Computed values

Within HSE06 (partly with r2SCAN force constants) + T-matrix and Boltzmann transport, As on O's site in bixbyite In2O3 (Ia-3) (charge +1, As relaxed off the site, no free-carrier scattering, 1e20 defects/cm³) (remark: the same calculation in r2SCAN missed its lab check on dopants that give free carriers; the defect's scattering is probably a little low) is found to have an average rate of phonon scattering by defects at 0.5 THz of 0.13 ns⁻¹, an average rate of phonon scattering by defects at 1 THz of 2.4 ns⁻¹, an average rate of phonon scattering by defects at 1.5 THz of 19 ns⁻¹, an average rate of phonon scattering by defects at 2 THz of 110 ns⁻¹, an average rate of phonon scattering by defects at 3 THz of 120 ns⁻¹ and an average rate of phonon scattering by defects at 4 THz of 110 ns⁻¹.
Mo substituting for Al in alpha-Al$_2$O$_3$ (defect charge +3, concentration 1e20 cm⁻³, carrier-phonon scattering not included) was studied in PBEsol (partly with r2SCAN force constants) + T-matrix and Boltzmann transport (remark: the same calculation in r2SCAN missed its lab check on dopants that give free carriers; the defect's scattering is probably a little low), where its average rate of phonon scattering by defects at 2 THz equals 2.9 ns⁻¹, its average rate of phonon scattering by defects at 3 THz equals 33 ns⁻¹, its average rate of phonon scattering by defects at 4 THz equals 350 ns⁻¹, its average rate of phonon scattering by defects at 6 THz equals 200 ns⁻¹, its average rate of phonon scattering by defects at 8 THz equals 210 ns⁻¹ and its average rate of phonon scattering by defects at 12 THz equals 210 ns⁻¹.
Within PBEsol (partly with r2SCAN force constants) + T-matrix and Boltzmann transport, Li substituting for Si in β-Si$_3$N$_4$ (P6$_3$/m, #176) (defect charge -3, concentration 1e20 cm⁻³, carrier-phonon scattering not included) (remark: the same calculation in r2SCAN missed its lab check on dopants that give free carriers; the defect's scattering is probably a little low; this method makes the pure crystal's conductivity far too high) is found to have an average rate of phonon scattering by defects at 2 THz of 1.3 ns⁻¹, an average rate of phonon scattering by defects at 3 THz of 12 ns⁻¹, an average rate of phonon scattering by defects at 4 THz of 16 ns⁻¹, an average rate of phonon scattering by defects at 6 THz of 170 ns⁻¹, an average rate of phonon scattering by defects at 8 THz of 170 ns⁻¹ and an average rate of phonon scattering by defects at 12 THz of 120 ns⁻¹.
Within HSE06 (partly with r2SCAN force constants) + T-matrix and Boltzmann transport, S substituting for O in ZnO (with 1 × 10²⁰ cm⁻³ of charge-neutral defects) (remark: the same calculation in r2SCAN missed its lab check; the longest shear waves are probably too slow) is found to have an average rate of phonon scattering by defects at 0.5 THz of 0.0076 ns⁻¹ and an average rate of phonon scattering by defects at 1 THz of 0.13 ns⁻¹.
Within HSE06 (partly with r2SCAN force constants) + T-matrix and Boltzmann transport, vanadium substituting for Si in 4H-SiC (polytype 4H, cubic (k) Si site, charge state +1, N$_{def}$ = 1E20 cm^-3, carrier scattering of phonons omitted) (remark: the same calculation in r2SCAN missed its lab check on dopants that give free carriers; the defect's scattering is probably a little low; from a small supercell, whose images affect the defect strongly) is found to have an average rate of phonon scattering by defects at 2 THz of 0.18 ns⁻¹, an average rate of phonon scattering by defects at 3 THz of 0.97 ns⁻¹, an average rate of phonon scattering by defects at 4 THz of 3.6 ns⁻¹, an average rate of phonon scattering by defects at 6 THz of 56 ns⁻¹, an average rate of phonon scattering by defects at 8 THz of 130 ns⁻¹ and an average rate of phonon scattering by defects at 12 THz of 61 ns⁻¹.
Within r2SCAN + T-matrix and Boltzmann transport, N on O's site in β-Ga2O3 (C2/m) (threefold (two tetrahedral Ga neighbors) O site, charge -1, no free-carrier scattering, 1e20 defects/cm³) (remark: this method missed its lab check on dopants that give free carriers; the defect's scattering is probably a little low; the longest shear waves are probably too slow) is found to have an average rate of phonon scattering by defects at 1 THz of 0.038 ns⁻¹.
Within r2SCAN + T-matrix and Boltzmann transport, Re substituting for Ga in GaAs (with 1 × 10²⁰ cm⁻³ of charge-neutral defects) (remark: this method missed its lab check) is found to have an average rate of phonon scattering by defects at 0.5 THz of 0.034 ns⁻¹, an average rate of phonon scattering by defects at 1 THz of 0.60 ns⁻¹, an average rate of phonon scattering by defects at 1.5 THz of 4.7 ns⁻¹, an average rate of phonon scattering by defects at 2 THz of 21 ns⁻¹, an average rate of phonon scattering by defects at 3 THz of 17 ns⁻¹ and an average rate of phonon scattering by defects at 4 THz of 14 ns⁻¹.
Within PBEsol (partly with r2SCAN force constants) + T-matrix and Boltzmann transport, a Ta interstitial in AlN (defect charge +5, concentration 1e20 cm⁻³, carrier-phonon scattering not included) (remark: the same calculation in r2SCAN missed its lab check on dopants that give free carriers; the defect's scattering is probably a little low) is found to have an average rate of phonon scattering by defects at 2 THz of 26 ns⁻¹, an average rate of phonon scattering by defects at 3 THz of 130 ns⁻¹, an average rate of phonon scattering by defects at 4 THz of 200 ns⁻¹, an average rate of phonon scattering by defects at 6 THz of 240 ns⁻¹, an average rate of phonon scattering by defects at 8 THz of 310 ns⁻¹ and an average rate of phonon scattering by defects at 12 THz of 400 ns⁻¹.
A Si interstitial in diamond (C) (net charge -1, 1 unpaired e⁻, 1E20 defects/cc, free-carrier scattering omitted) was studied in r2SCAN + T-matrix and Boltzmann transport (remark: this method missed its lab check on dopants that give free carriers; leaves out scattering by the defect's spin or reorientation), where its average rate of phonon scattering by defects at 4 THz equals 0.95 ns⁻¹, its average rate of phonon scattering by defects at 6 THz equals 8.5 ns⁻¹, its average rate of phonon scattering by defects at 8 THz equals 200 ns⁻¹, its average rate of phonon scattering by defects at 12 THz equals 170 ns⁻¹, its average rate of phonon scattering by defects at 16 THz equals 220 ns⁻¹ and its average rate of phonon scattering by defects at 24 THz equals 140 ns⁻¹.
Within HSE06 (partly with r2SCAN force constants) + T-matrix and Boltzmann transport, a F interstitial in zinc-blende GeSi (modeled as ordered, q = -1 defects at 1E20/cm³, no phonon scattering by electrons or holes) (remark: the same calculation in r2SCAN missed its lab check on dopants that give free carriers; the real, disordered material conducts heat much less well) is found to have an average rate of phonon scattering by defects at 0.5 THz of 0.0040 ns⁻¹, an average rate of phonon scattering by defects at 1 THz of 0.071 ns⁻¹, an average rate of phonon scattering by defects at 1.5 THz of 0.44 ns⁻¹, an average rate of phonon scattering by defects at 2 THz of 2.3 ns⁻¹, an average rate of phonon scattering by defects at 3 THz of 30 ns⁻¹ and an average rate of phonon scattering by defects at 4 THz of 24 ns⁻¹.
Fe substituting for In in InAs (defect conc. 1E20/cm³, zero charge, 5 unpaired e⁻) was studied in r2SCAN + T-matrix and Boltzmann transport (remark: this method missed its lab check; leaves out scattering by the defect's spin or reorientation; the host's gap nearly or wholly closes in this functional), where its average rate of phonon scattering by defects at 0.5 THz equals 0.049 ns⁻¹, its average rate of phonon scattering by defects at 1 THz equals 1.4 ns⁻¹, its average rate of phonon scattering by defects at 1.5 THz equals 15 ns⁻¹ and its average rate of phonon scattering by defects at 2 THz equals 59 ns⁻¹.
Within r2SCAN + T-matrix and Boltzmann transport, Cr substituting for Mg in MgO (defect conc. 1E20/cm3, q = +1, 3 unpaired e⁻, excl. free-carrier scattering) (remark: this method missed its lab check on dopants that give free carriers; the defect's scattering is probably a little low; leaves out scattering by the defect's spin or reorientation) is found to have an average rate of phonon scattering by defects at 2 THz of 0.10 ns⁻¹, an average rate of phonon scattering by defects at 3 THz of 0.49 ns⁻¹, an average rate of phonon scattering by defects at 4 THz of 1.7 ns⁻¹, an average rate of phonon scattering by defects at 6 THz of 19 ns⁻¹, an average rate of phonon scattering by defects at 8 THz of 53 ns⁻¹ and an average rate of phonon scattering by defects at 12 THz of 73 ns⁻¹.